Q: What does r2SCAN+U give for Na₂Li₃FeO₄ (space group Pnnm)?
A: The energy offset ΔE to the next same-spin valence band is 0.13 eV.

Q: What does DFT-r2SCAN give for Ga2AlN3 (space group Imm2)?
A: The K/G is 1.70, the P-wave velocity VP is 8.30 km s⁻¹, the transverse acoustic velocity is 4.77 km s⁻¹, the average elastic wave velocity vm is 5.29 km s⁻¹, the TD is 708 K and the lower limit of lattice thermal conductivity is 2.0 W/m·K.